Calculated properties

Formula; Space group; System; Functional; Remark; Result
Ga3Al2As5; P1; neutral As vacancy (site 3 of 5), 30-atom cell; LDA; doubtful: the moment doesn't fit the electron count, so bands are partly filled on this k-mesh; "total magnetic moment per cell 0.752 Bohr magnetons; largest on-site spin moment 0.171 Bohr magnetons"
ordered Ge0.8Si0.2; C2/m, #12; neutral vacant Ge site (Va_{Ge}) (site 1 of 4), 30-atom simulation cell; GGA-PBE; doubtful; "total magnetic moment per cell 0.212 Bohr magnetons; largest on-site spin moment 0.019 Bohr magnetons"
NbCoPb; F-43m, #216; Zr replacing Nb (Zr_{Nb}), 1-in-8 replacement; GGA-PBEsol; doubtful: the moment doesn't fit the electron count, so bands are partly filled on this k-mesh; "total magnetic moment per cell 0.569 Bohr magnetons; largest on-site spin moment 0.066 Bohr magnetons"
HfSn3O8; C2/m, #12; N replacing O (N_{O}) (site 3 of 3), dopant: N, 12.5%; LAK; -; "total magnetic moment per cell 1 Bohr magnetons; largest on-site spin moment 0.653 Bohr magnetons"
alpha-quartz SiO2; P3221; B substituting for Si, 1 in 9; LDA; -; "total magnetic moment per cell 1 Bohr magnetons; largest on-site spin moment 0.182 Bohr magnetons"
chromium silicon tritelluride (CrSiTe3); R-3, #148; Al replacing Si (Al_{Si}), 1-in-6 replacement; r²SCAN; doubtful: the moment doesn't fit the electron count, so bands are partly filled on this k-mesh; "total magnetic moment per cell 17.88 Bohr magnetons; largest on-site spin moment 3.304 Bohr magnetons"
Ba2LaTaO6; C2/m, #12; Ag replacing Ba (Ag_{Ba}), 1-in-8 replacement; GGA-PBEsol; -; "total magnetic moment per cell 1 Bohr magnetons; largest on-site spin moment 0.265 Bohr magnetons"
ordered Ge1.5Si1.5N4; C2, #5; C replacing N (C_{N}) (site 2 of 4), 1-in-16 replacement; GGA-PBE; -; "total magnetic moment per cell 1 Bohr magnetons; largest on-site spin moment 0.721 Bohr magnetons"
Li6CoCl8; I4/mmm; Ni substituting for Li, 1 in 12; GGA-PBE; -; "total magnetic moment per cell 7 Bohr magnetons; largest on-site spin moment 2.334 Bohr magnetons"
InAl2N3; P3m1; Se substituting for N (site 4 of 6), 1 in 18; LAK; doubtful; "total magnetic moment per cell 0.125 Bohr magnetons; largest on-site spin moment 0.007 Bohr magnetons"
rocksalt lead monoselenide; Fm-3m, #225; neutral vacant Se site (Va_{Se}), 32-atom simulation cell; GGA-PBE; doubtful: the moment doesn't fit the electron count, so bands are partly filled on this k-mesh; "total magnetic moment per cell 0.747 Bohr magnetons; largest on-site spin moment 0.031 Bohr magnetons"
KMnO2; Pnma, #62; neutral vacant O site (Va_{O}) (5-fold site), 32-atom simulation cell; rSCAN; -; "total magnetic moment per cell 1.998 Bohr magnetons; largest on-site spin moment 4.042 Bohr magnetons"
TiPBr; -; neutral vacant Br site (Va_{Br}) in a sheet, 36-atom simulation cell; LDA; doubtful; "total magnetic moment per cell 0.500 Bohr magnetons; largest on-site spin moment 0.052 Bohr magnetons"
ordered In0.5Ga1.5O3; R3, #146; neutral vacant In site (Va_{In}), 40-atom simulation cell; r²SCAN; -; "total magnetic moment per cell 3 Bohr magnetons; largest on-site spin moment 0.618 Bohr magnetons"
ordered Cd0.5Zn0.5S; R3m, #160; neutral vacant Cd site (Va_{Cd}), 28-atom simulation cell; GGA-PBE; doubtful: the moment doesn't fit the electron count, so bands are partly filled on this k-mesh; "total magnetic moment per cell 1.746 Bohr magnetons; largest on-site spin moment 0.171 Bohr magnetons"
ordered ZnS0.8Se0.2; R3m, #160; Ga replacing Zn (Ga_{Zn}) (site 4 of 5), 1-in-20 replacement; GGA-PBEsol; doubtful: the moment doesn't fit the electron count, so bands are partly filled on this k-mesh; "total magnetic moment per cell 0.556 Bohr magnetons; largest on-site spin moment 0.135 Bohr magnetons"
ordered W0.5Mo0.5STe; Cm, #8; Sb replacing Mo (Sb_{Mo}), 1-in-6 replacement; LDA; doubtful; "total magnetic moment per cell 0.481 Bohr magnetons; largest on-site spin moment 0.115 Bohr magnetons"
ordered Hf0.25Zr0.25Ti0.5O2; Cmm2, #35; neutral vacant Ti site (Va_{Ti}) (site 1 of 2), 24-atom simulation cell; r²SCAN; doubtful; total magnetic moment per cell 4 Bohr magnetons
Mg2GaVP4; I-4, #82; neutral Ga-on-vanadium antisite defect (Ga_{V}), 32-atom simulation cell; LDA; -; "total magnetic moment per cell 0.000 Bohr magnetons; largest on-site spin moment 0.000 Bohr magnetons"
InAlO3; P63/mmc, #194; neutral interstitial In (In_{i}), 30-atom simulation cell; LDA; doubtful: the moment doesn't fit the electron count, so bands are partly filled on this k-mesh; "total magnetic moment per cell 0.875 Bohr magnetons; largest on-site spin moment 0.179 Bohr magnetons"
CuCrOS; Pm, #6; neutral vacant Cr site (Va_{Cr}) (6-fold site), 32-atom simulation cell; GGA-PBEsol; doubtful: the moment doesn't fit the electron count, so bands are partly filled on this k-mesh; "total magnetic moment per cell 2.37 Bohr magnetons; largest on-site spin moment 2.666 Bohr magnetons"
wurtzite cadmium monosulfide; -; As replacing S (As_{S}), biaxial ε∥ = -0.8% on (0001), 5.56% As; r²SCAN; -; "total magnetic moment per cell 1 Bohr magnetons; largest on-site spin moment 0.204 Bohr magnetons"
MgMnF4; Cmmm; neutral F vacancy (next to 1 Mg and 2 Mn), 24-atom cell; GGA-PBE; -; "total magnetic moment per cell 19 Bohr magnetons; largest on-site spin moment 4.583 Bohr magnetons"
tungstia (WO3); P-421m, #113; N replacing O (N_{O}) (next to 1 W), dopant: N, 4.17%; mBJ; -; "total magnetic moment per cell 1 Bohr magnetons; largest on-site spin moment 0.632 Bohr magnetons"
CdCl2; -; In substituting for Cd in a sheet, 25% In; PBE+D3(BJ); doubtful: the moment doesn't fit the electron count, so bands are partly filled on this k-mesh; "total magnetic moment per cell 0.875 Bohr magnetons; largest on-site spin moment 0.275 Bohr magnetons"
MnRh2O4; I41/amd, #141; Fe replacing Mn (Fe_{Mn}), 1-in-4 replacement; GGA-PBEsol; -; "total magnetic moment per cell 1.002 Bohr magnetons; largest on-site spin moment 4.159 Bohr magnetons"
ordered W0.25Mo0.75S2; Pmm2, #25; Re replacing Mo (Re_{Mo}) (site 3 of 3), 1-in-6 replacement; GGA-PBE; doubtful; "total magnetic moment per cell 0.000 Bohr magnetons; largest on-site spin moment 0.000 Bohr magnetons"
In2GeSiO7; Cm, #8; neutral vacant In site (Va_{In}), 33-atom simulation cell; GGA-PBEsol; -; "total magnetic moment per cell 3 Bohr magnetons; largest on-site spin moment 0.469 Bohr magnetons"
tin(IV) oxide (SnO2); -; In replacing Sn (In_{Sn}) in a sheet, dopant: In, 25%; WC; -; "total magnetic moment per cell 1 Bohr magnetons; largest on-site spin moment 0.129 Bohr magnetons"
Cs6OCl4; R-3c; S substituting for Cl (8-fold site), 1 in 16; GGA-PBEsol; -; "total magnetic moment per cell 1 Bohr magnetons; largest on-site spin moment 0.222 Bohr magnetons"
GaAlPAs; R3m; Si substituting for Ga, 1 in 7; LDA; doubtful; "total magnetic moment per cell 0.000 Bohr magnetons; largest on-site spin moment 0.000 Bohr magnetons"
zincblende beryllium selenide; F-43m, #216; P replacing Se (P_{Se}), 1-in-27 replacement; SCAN; doubtful: the moment doesn't fit the electron count, so bands are partly filled on this k-mesh; "total magnetic moment per cell 0.772 Bohr magnetons; largest on-site spin moment 0.113 Bohr magnetons"